In₃SnBi (P1̄), Sn-site Pb, substituted fraction x = 1/6
functional: vdW-DF2
density of states within about 0.4 eV of the Fermi level: 0.443 states/eV per atom

BaRhIrSn2 (P4/nmm), neutral Sn-on-Rh antisite, 30-atom cell
functional: HISS
density of states within about 0.4 eV of the Fermi level: 0.468 states/eV per atom

Ir₇Cu (Fm3̄m)
functional: TM
density of states within about 0.4 eV of the Fermi level: 1.201 states/eV per atom

Mg₂Pd₄In₃ (P3̄m1)
functional: SCAN+rVV10
density of states within about 0.4 eV of the Fermi level: 0.361 states/eV per atom

MgAg₃ (C2/m)
functional: r2SCAN+SOC
density of states within about 0.4 eV of the Fermi level: 0.252 states/eV per atom

Ti₉In₃O₂ (P3̄m1), neutral In-on-Ti antisite defect (13-fold site), calculated in a cell of 28 atoms
functional: r2SCAN meta-GGA
density of states within about 0.4 eV of the Fermi level: 0.899 states/eV per atom

beta-Ti₃Au, Au-site As, substituted fraction x = 1/8
functional: HSE06 hybrid DFT
density of states within about 0.4 eV of the Fermi level: 0.562 states/eV per atom

LaIr₃Pt₂ (P6/mmm), Pt-site Co, substituted fraction x = 1/12
functional: r2SCAN+rVV10
density of states within about 0.4 eV of the Fermi level: 0.787 states/eV per atom
spin polarisation near the Fermi level: -6.58 %
net spin moment of the cell: 1.85 μB
largest spin moment on one atom: 1.906 μB

D019 MoCo3 (P63/mmc), In substituting for Mo, 1 in 6
functional: HISS
density of states within about 0.4 eV of the Fermi level: 0.346 states/eV per atom
spin polarisation near the Fermi level: 2.50 %
net spin moment of the cell: 34.92 μB
largest spin moment on one atom: 1.979 μB

TiTaC (R3m), Ta-site Nb (site 1 of 2), substituted fraction x = 1/8
functional: DFT (PBEsol)
density of states within about 0.4 eV of the Fermi level: 0.665 states/eV per atom

Ta₂Mo₂SSe₆I (Cm), widely separated impurity pair
functional: HSE06+D3(BJ)
remark: doubtful: the average over energy may be far from the value at the Fermi level itself, and can even change the other way
density of states within about 0.4 eV of the Fermi level: 0.278 states/eV per atom

Ta₂TiNb₁₂ (I4/m)
functional: HSE06 hybrid DFT
density of states within about 0.4 eV of the Fermi level: 1.155 states/eV per atom
energy of mixing from TiNb4 and TaNb4 in the I4/m structure: 0.171 meV/atom

Hf₂Ti₅N₇ (R3̄m), Ti-site Pb (site 3 of 3), doped with 20% lead
functional: vdW-DF2
density of states within about 0.4 eV of the Fermi level: 0.306 states/eV per atom

A15 Cr₃Rh
functional: EV93
density of states within about 0.4 eV of the Fermi level: 1.417 states/eV per atom

auricupride (AuCu₃), Cu-site Mg, doped with 4.17% magnesium
functional: DFT (PBEsol)
remark: doubtful
density of states within about 0.4 eV of the Fermi level: 0.303 states/eV per atom

Pd₆AlSn₂ (P6̄2m), Sn-site Zn, doped with 25% zinc
functional: HSE06 hybrid DFT
density of states within about 0.4 eV of the Fermi level: 0.293 states/eV per atom